DFT results

## Cd2MnS3 in P3m1, In substituting for Cd (site 2 of 2), 25% In
PBE results
remark: not the ground state; doubtful: the moment doesn't fit the electron count, so bands are partly filled on this k-mesh
calculated gap between filled and empty levels: 0.000 eV